First-principles data

1. post-perovskite MgGeO₃ in #63: RPA@r2SCAN ΔE_f -2.3 eV atom⁻¹; vs expt.: MgGeO3 (phase not stated): formation enthalpy = -1208.3 kJ/mol, or -2.5046 eV/atom (298 K)
2. orthorhombic Mn₃Co₂PtIr₂ in #42: PBEsol (remark: not the ground state) ΔE_f -0.1 eV atom⁻¹
3. orthorhombic Sr₄Al₅Sn in #38: PBEsol ΔE_f -0.3 eV atom⁻¹
4. Ag7Al in Pmmm: vdW-DF3-opt2 ΔE_f 0.0 eV atom⁻¹
5. Cd3Cu2O5 in Immm: RPA@r2SCAN ΔE_f -0.9 eV atom⁻¹
6. triclinic HfS₂I₂ in #2: LDA (remark: doubtful: it includes the strain energy of another functional's geometry) ΔE_f -1.2 eV atom⁻¹
7. hexagonal CsAs₄N₃O₆ in #191: HSE06+D3(BJ) (remark: doubtful: it includes the strain energy of another functional's geometry) ΔE_f -1.0 eV atom⁻¹
8. rhombohedral AsSb₂Te₄ in #166: PET-MAD-S 1.6 (machine-learned potential) (remark: doubtful: it includes the strain energy of another functional's geometry) ΔE_f 0.0 eV atom⁻¹
9. Nb2PbO6 in C2/c: PBEsol ΔE_f -2.5 eV atom⁻¹
10. trigonal Fe₂Co₃Ge in #164: MS1 (remark: doubtful: it includes the strain energy of another functional's geometry) ΔE_f -0.3 eV atom⁻¹
11. hexagonal RuNi₃SiGe in #187: PBEsol ΔE_f -0.3 eV atom⁻¹
12. rhombohedral NiCu₂Sn₄ in #166: r2SCAN ΔE_f 0.0 eV atom⁻¹